DFT results

Q: What does r2SCAN+rVV10 give for v_S^{0} (site 4 of 4) in VMo2WS8 (P-6m2) (36-atom cell, from the pure elements)?
A: The formation enthalpy is 1.71 eV.

Task: estimate the rVV10 result for an ultrathin sheet of CoTeMoO6 (P2_12_12) (1 layer) (remark: not the ground state).
Answer: direction-averaged hole mass mh (harmonic mean) 8.301 mₑ and highest spin moment of any atom 2.555 Bohr magnetons